Calculated properties

With DFT (r2SCAN), we obtain for Fe5RhIr2 (I4/mmm) a main component Vzz of the EFG tensor at Ir of -3.89 ×10²¹ V/m², an EFG asymmetry parameter η at the Ir site of 0.34, a modulus of the iridium nuclear quadrupole coupling e²Qq/h of 76.8 MHz and a highest nuclear quadrupole resonance frequency of iridium of 39.1 MHz.
With DFT (r2SCAN), we obtain for Hf2RhIr (Pmmn) a main component Vzz of the EFG tensor at Ir of 3.66 ×10²¹ V/m², an EFG asymmetry parameter η at the Ir site of 0.20, a modulus of the iridium nuclear quadrupole coupling e²Qq/h of 72.3 MHz and a highest nuclear quadrupole resonance frequency of iridium of 36.4 MHz.
Calculations on Nb2Ir2GaSb (I-42d) with DFT (r2SCAN) yield a main component Vzz of the EFG tensor at Ir of -10.6 ×10²¹ V/m² and an EFG asymmetry parameter η at the Ir site of 0.90.
Calculations on Cs4AuSe (I4_1/amd) with DFT (r2SCAN) yield a main component Vzz of the EFG tensor at Au of 6.83 ×10²¹ V/m² and an EFG asymmetry parameter η at the Au site of 0.00.
Calculations on CaMgAuIn (C2/m) with DFT (r2SCAN) yield a main component Vzz of the EFG tensor at Au of 13.8 ×10²¹ V/m², an EFG asymmetry parameter η at the Au site of 0.15, a modulus of the gold nuclear quadrupole coupling e²Qq/h of 183 MHz and a highest nuclear quadrupole resonance frequency of gold of 91.7 MHz.
Calculations on Fr2HgPdCl6 (I4/mmm) with r2SCAN+rVV10 yield a main component Vzz of the EFG tensor at Hg of -48.7 ×10²¹ V/m², an EFG asymmetry parameter η at the Hg site of 0.00, a modulus of the mercury nuclear quadrupole coupling e²Qq/h of 456 MHz and a highest nuclear quadrupole resonance frequency of mercury of 228 MHz.
With DFT (r2SCAN), we obtain for ZrTi2AuO (P4/mmm) a main component Vzz of the EFG tensor at Au of 6.89 ×10²¹ V/m², an EFG asymmetry parameter η at the Au site of 0.00, a modulus of the gold nuclear quadrupole coupling e²Qq/h of 91.1 MHz and a highest nuclear quadrupole resonance frequency of gold of 45.6 MHz.
With DFT (r2SCAN), we obtain for Ca3Ir2Al2 (Pbcm) a main component Vzz of the EFG tensor at Ir of -28.1 ×10²¹ V/m², an EFG asymmetry parameter η at the Ir site of 0.67, a modulus of the iridium nuclear quadrupole coupling e²Qq/h of 555 MHz and a highest nuclear quadrupole resonance frequency of iridium of 297 MHz.